First-principles data

Q: What does PBE0-D3(BJ)//ωB97X-D3(BJ) give for the gas-phase dissociation Ta(CH2SiMe3)Cl4 → Ta(CH2SiMe3)Cl3 + Cl (remark: not checked against measurements)?
A: The bond strength (BDE, 0 K) is 3.92 eV.

Q: What does CCSD(T)//ωB97X-D3(BJ) give for the gas-phase dissociation Rh(NH2)(chd) → Rh(NH2) + chd (chd: 1,3-cyclohexadiene) (remark: not checked against measurements; some of this molecule's thresholds have a large triples correction)?
A: The bond strength (BDE, 0 K) is 3.33 eV.

Q: What does ωB97M-V//ωB97X-D3(BJ) give for the gas-phase dissociation Co(CO)2(NO)(NCMe) → Co(CO)2(NCMe) + NO (NCMe: acetonitrile) (remark: not checked against measurements; spin-contaminated)?
A: The bond strength (BDE, 0 K) is 1.44 eV.

Task: estimate the CCSD(T)//ωB97X-D3(BJ) result for the gas-phase dissociation LaCl2(NHtBu) → LaCl2 + NHtBu (remark: not checked against measurements).
Answer: bond strength (BDE, 0 K) 4.09 eV

Task: estimate the CCSD(T)//ωB97X-D3(BJ) result for the gas-phase dissociation HNsBu2 → NsBu2 + H (parent molecule: di-sec-butylamine) (remark: not checked against measurements).
Answer: bond strength (BDE, 0 K) 3.92 eV

Q: What does ωB97M-V//ωB97X-D3(BJ) give for the gas-phase dissociation Pd(NH2)(acac) → Pd(acac) + NH2 (acac: acetylacetonato) (remark: not checked against measurements)?
A: The bond strength (BDE, 0 K) is 2.06 eV.

Q: What does r2SCAN-D4//ωB97X-D3(BJ) give for the gas-phase dissociation CoCp(CO)(CNMe) → CoCp(CO) + CNMe (CNMe: methyl isocyanide) (remark: not checked against measurements; the double hybrid and the other functionals disagree)?
A: The bond strength (BDE, 0 K) is 1.89 eV.

Task: estimate the r2SCAN-D4//ωB97X-D3(BJ) result for the reaction Mn(NH2)(CO)3(g) → Mn(CO)3(g) + NH2(g) (remark: not checked against measurements; the double hybrid and the other functionals disagree).
Answer: bond strength (BDE, 0 K) 3.43 eV